| crystal | symmetry | functional | result | lab value |
|---|---|---|---|---|
| tetragonal PdSe | P4_2/mmc, No. 131 | r²SCAN | density 7.04 g/cm³; energy above competing phases 34 meV/atom; cohesive energy 3.67 eV/atom | PdSe (P42/m): density 7.8 g/cm³ |
| tetragonal BaMg2In2 | I4/mmm, No. 139 | r2SCAN+rVV10 | density 4.68 g/cm³; energy above competing phases -22 meV/atom; cohesive energy 2.64 eV/atom; states at Fermi level 0.43 per eV per atom | - |
| monoclinic ThNiGe3 | P2/m, No. 10 | r²SCAN | density 8.92 g/cm³; energy above competing phases 25 meV/atom; cohesive energy 5.01 eV/atom; states at Fermi level 0.31 per eV per atom | - |
| trigonal Ba2TeBr2 | P-3m1, No. 164 | r2SCAN+rVV10 | density 4.70 g/cm³; energy above competing phases 32 meV/atom; cohesive energy 4.33 eV/atom | - |
| monoclinic TiPN3 | C2/c, No. 15 | r²SCAN | density 4.09 g/cm³; energy above competing phases 77 meV/atom; cohesive energy 5.50 eV/atom | - |
| orthorhombic Mn3Cu5 | Cmmm, No. 65 | r²SCAN | density 7.96 g/cm³; energy above competing phases 36 meV/atom; cohesive energy 3.68 eV/atom; states at Fermi level 0.42 per eV per atom | - |
| monoclinic Zr8O3N | P2/m, No. 10 | r²SCAN | density 6.88 g/cm³; energy above competing phases 17 meV/atom; cohesive energy 6.72 eV/atom; states at Fermi level 0.45 per eV per atom | - |
| tetragonal Cd3BeS4 | I-42m, No. 121 | r2SCAN+rVV10 | density 4.52 g/cm³; energy above competing phases 27 meV/atom; cohesive energy 3.39 eV/atom | - |
| tetragonal Zr4AgIn3 | I4/mmm, No. 139 | r²SCAN | density 7.93 g/cm³; energy above competing phases 24 meV/atom; cohesive energy 4.43 eV/atom; states at Fermi level 0.82 per eV per atom | - |
| tetragonal MgCd2ZnTe4 | I-4, No. 82 | r²SCAN | density 5.17 g/cm³; energy above competing phases 8 meV/atom; cohesive energy 2.48 eV/atom | - |
| orthorhombic NiPd2Te2 | Ibam, No. 72 | r²SCAN | density 9.37 g/cm³; energy above competing phases 21 meV/atom; cohesive energy 3.78 eV/atom; states at Fermi level 0.52 per eV per atom | - |
| SrMgIn2 | Cmcm | r2SCAN+rVV10 | density 5.16 g/cm³; energy above competing phases 87 meV/atom; cohesive energy 2.65 eV/atom; states at Fermi level 0.43 per eV per atom | - |
| rhombohedral Bi6TeO12 | R-3, No. 148 | r2SCAN+rVV10 | density 8.97 g/cm³; energy above competing phases 17 meV/atom; cohesive energy 4.05 eV/atom | - |
| β-Na2U2O7 | - | r²SCAN | density 6.57 g/cm³; energy above competing phases -43 meV/atom; cohesive energy 6.02 eV/atom | Na2U2O7 (clarkeite, R-3m): density 6.39 g/cm³ |
| monoclinic MoSi2O6 | C2/c, No. 15 | r2SCAN+U | density 3.73 g/cm³; energy above competing phases 85 meV/atom | - |
| hexagonal La2Si3O9 | P6_3/m, No. 176 | r2SCAN+rVV10 | density 4.23 g/cm³; energy above competing phases 56 meV/atom; cohesive energy 6.83 eV/atom | - |